[r²SCAN] V8Ta3Zr in P3m1: main component V_zz of the EFG tensor at Zr = 0.23 ×10²¹ V/m², EFG asymmetry (Zr) = 0.00, absolute value of eQV_zz/h at the zirconium nucleus = 0.985 MHz, highest Zr NQR frequency = 0.296 MHz
[r²SCAN] Al2Ni9As in P4/mmm: main component V_zz of the EFG tensor at Al = -0.08 ×10²¹ V/m², EFG asymmetry (Al) = 0.00, absolute value of eQV_zz/h at the aluminum nucleus = 0.293 MHz, highest Al NQR frequency = 0.088 MHz, main component V_zz of the EFG tensor at As = 3.09 ×10²¹ V/m², EFG asymmetry (As) = 0.00
[r²SCAN] Zr8CuAl2 in P4/mmm: main component V_zz of the EFG tensor at Cu = -3.46 ×10²¹ V/m², EFG asymmetry (Cu) = 0.00, absolute value of eQV_zz/h at the copper nucleus = 18.4 MHz, highest Cu NQR frequency = 9.19 MHz, main component V_zz of the EFG tensor at Al = -0.01 ×10²¹ V/m²
[r²SCAN+rVV10] AuLaBaSe2S in Cmcm: main component V_zz of the EFG tensor at Ba = -1.91 ×10²¹ V/m², EFG asymmetry (Ba) = 0.46, absolute value of eQV_zz/h at the barium nucleus = 10.9 MHz, highest Ba NQR frequency = 5.64 MHz, main component V_zz of the EFG tensor at La = 3.43 ×10²¹ V/m², EFG asymmetry (La) = 0.89
[r²SCAN] La2Ir3Al9 in C2/c: main component V_zz of the EFG tensor at La = -1.59 ×10²¹ V/m², EFG asymmetry (La) = 0.67, absolute value of eQV_zz/h at the lanthanum nucleus = 7.90 MHz, highest La NQR frequency = 1.61 MHz
[r²SCAN] RaTiGe3O9 in P-6c2: main component V_zz of the EFG tensor at Ra = 32.0 ×10²¹ V/m², EFG asymmetry (Ra) = 0.00, main component V_zz of the EFG tensor at Ti = -0.54 ×10²¹ V/m², EFG asymmetry (Ti) = 0.00, absolute value of eQV_zz/h at the titanium nucleus = 3.22 MHz, highest Ti NQR frequency = 0.690 MHz
[r²SCAN] PdRh2Mg3 in Cmmm: main component V_zz of the EFG tensor at Rh = -0.98 ×10²¹ V/m², EFG asymmetry (Rh) = 0.07, main component V_zz of the EFG tensor at Pd = 2.66 ×10²¹ V/m², EFG asymmetry (Pd) = 0.23, absolute value of eQV_zz/h at the palladium nucleus = 42.5 MHz, highest Pd NQR frequency = 12.6 MHz
[r²SCAN] HgRaF5 in Immm: main component V_zz of the EFG tensor at Ra = -32.2 ×10²¹ V/m², EFG asymmetry (Ra) = 0.68
[r²SCAN] InAg6La2 in P-3m1: main component V_zz of the EFG tensor at La = -1.96 ×10²¹ V/m², EFG asymmetry (La) = 0.00, absolute value of eQV_zz/h at the lanthanum nucleus = 9.79 MHz, highest La NQR frequency = 2.10 MHz, main component V_zz of the EFG tensor at Ag = 3.89 ×10²¹ V/m², EFG asymmetry (Ag) = 0.51
[r²SCAN+U] VCoMg30O32 in P4/mmm: main component V_zz of the EFG tensor at Co = 10.7 ×10²¹ V/m², EFG asymmetry (Co) = 0.07, absolute value of eQV_zz/h at the cobalt nucleus = 108 MHz, highest Co NQR frequency = 23.2 MHz, main component V_zz of the EFG tensor at V = 0.046 ×10²¹ V/m², EFG asymmetry (V) = 0.12
[r²SCAN+rVV10] Ga3I2Br in Cmcm: main component V_zz of the EFG tensor at I = 29.3 ×10²¹ V/m², EFG asymmetry (I) = 0.03, absolute value of eQV_zz/h at the iodine nucleus = 487 MHz, highest I NQR frequency = 146 MHz, main component V_zz of the EFG tensor at Br = -28.0 ×10²¹ V/m², EFG asymmetry (Br) = 0.02
[r²SCAN+U+rVV10] ZnIn2CrCl6 in Cm: main component V_zz of the EFG tensor at Zn = -6.05 ×10²¹ V/m², EFG asymmetry (Zn) = 0.37, absolute value of eQV_zz/h at the zinc nucleus = 17.8 MHz, highest Zn NQR frequency = 5.22 MHz, main component V_zz of the EFG tensor at Cr = -5.46 ×10²¹ V/m², EFG asymmetry (Cr) = 0.10
[r²SCAN] CoLa2Ca2 in P4/mmm: main component V_zz of the EFG tensor at La = -6.57 ×10²¹ V/m², EFG asymmetry (La) = 0.86, absolute value of eQV_zz/h at the lanthanum nucleus = 32.7 MHz, highest La NQR frequency = 6.45 MHz, main component V_zz of the EFG tensor at Co = -8.95 ×10²¹ V/m², EFG asymmetry (Co) = 0.00
[r²SCAN+rVV10] NpAgRbTe3 in Cmcm: main component V_zz of the EFG tensor at Rb = 0.59 ×10²¹ V/m², EFG asymmetry (Rb) = 0.20, absolute value of eQV_zz/h at the rubidium nucleus = 1.91 MHz, highest Rb NQR frequency = 0.962 MHz, main component V_zz of the EFG tensor at Ag = -1.91 ×10²¹ V/m², EFG asymmetry (Ag) = 0.30
[r²SCAN] ReBaH9 in Cmcm: main component V_zz of the EFG tensor at Ba = -3.86 ×10²¹ V/m², EFG asymmetry (Ba) = 0.38, absolute value of eQV_zz/h at the barium nucleus = 22.0 MHz, highest Ba NQR frequency = 11.3 MHz, main component V_zz of the EFG tensor at Re = 1.08 ×10²¹ V/m², EFG asymmetry (Re) = 0.07
[r²SCAN] Al2ScY2 in P4/mbm: main component V_zz of the EFG tensor at Y = 3.72 ×10²¹ V/m², EFG asymmetry (Y) = 0.71, main component V_zz of the EFG tensor at Sc = 3.30 ×10²¹ V/m², EFG asymmetry (Sc) = 0.00, absolute value of eQV_zz/h at the scandium nucleus = 17.5 MHz, highest Sc NQR frequency = 3.76 MHz
[r²SCAN] scrutinyite (PbO2): main component V_zz of the EFG tensor at Pb = -6.98 ×10²¹ V/m², EFG asymmetry (Pb) = 0.74, main component V_zz of the EFG tensor at O = -11.9 ×10²¹ V/m², EFG asymmetry (O) = 0.49, absolute value of eQV_zz/h at the oxygen nucleus = 7.37 MHz, highest O NQR frequency = 2.12 MHz
[r²SCAN] LaAg4Ga in F-43m: main component V_zz of the EFG tensor at La = 0.00 ×10²¹ V/m², main component V_zz of the EFG tensor at Ag = -9.98 ×10²¹ V/m², EFG asymmetry (Ag) = 0.00, main component V_zz of the EFG tensor at Ga = 0.00 ×10²¹ V/m²
[r²SCAN+rVV10] C16H9ClF3N3O2 in Pc: main component V_zz of the EFG tensor at Cl = 34.8 ×10²¹ V/m², EFG asymmetry (Cl) = 0.14, absolute value of eQV_zz/h at the chlorine nucleus = 68.7 MHz, highest Cl NQR frequency = 34.4 MHz
[r²SCAN+rVV10] RhF6 in Pnma: main component V_zz of the EFG tensor at Rh = -0.146 ×10²¹ V/m², EFG asymmetry (Rh) = 0.95
[r²SCAN+rVV10] Sc5SiTe5 in C2/m: main component V_zz of the EFG tensor at Si = 1.92 ×10²¹ V/m², EFG asymmetry (Si) = 0.19
[r²SCAN+rVV10] C14H14O3P2S in P-1: main component V_zz of the EFG tensor at S = -28.2 ×10²¹ V/m², EFG asymmetry (S) = 0.58, absolute value of eQV_zz/h at the sulfur nucleus = 47.3 MHz, highest S NQR frequency = 24.9 MHz
[r²SCAN] Ga2Rh4ScY in P4/mmm: main component V_zz of the EFG tensor at Y = 0.94 ×10²¹ V/m², EFG asymmetry (Y) = 0.00, main component V_zz of the EFG tensor at Sc = -0.15 ×10²¹ V/m², EFG asymmetry (Sc) = 0.00, absolute value of eQV_zz/h at the scandium nucleus = 0.793 MHz, highest Sc NQR frequency = 0.170 MHz
[r²SCAN] Al5CrY in P4/mmm: main component V_zz of the EFG tensor at Y = -3.25 ×10²¹ V/m², EFG asymmetry (Y) = 0.00, main component V_zz of the EFG tensor at Cr = -1.32 ×10²¹ V/m², EFG asymmetry (Cr) = 0.00, absolute value of eQV_zz/h at the chromium nucleus = 4.77 MHz, highest Cr NQR frequency = 2.39 MHz